Calculated properties

[HSE06] Na₃NpO₄(OH)₂·6H₂O (C2/c): computed least direct gap = 3.69 eV, computed band gap with spin-orbit coupling = 3.31 eV, computed least direct gap with spin-orbit coupling = 3.31 eV
[r²SCAN] Y8GaGe5 (I-4): mean interband ε2 from 800 to 2500 nm = 24
[r²SCAN] MgTiAg₂ (Fm-3m): plasma frequency = 3.45 eV, rms Fermi velocity = 3.73 ×10⁵ m/s, resistivity times mean free path = 17.2 ×10⁻¹⁶ Ω m²
[r²SCAN] LaZrS₃ (Cmcm): states at the Fermi level per eV per atom of its element (La 5d) = 0.20, states at the Fermi level per eV per atom of its element (La 4f) = 0.12, states at the Fermi level per eV per atom of its element (Zr 4d) = 0.93, states at the Fermi level per eV per atom of its element (S 3p) = 0.046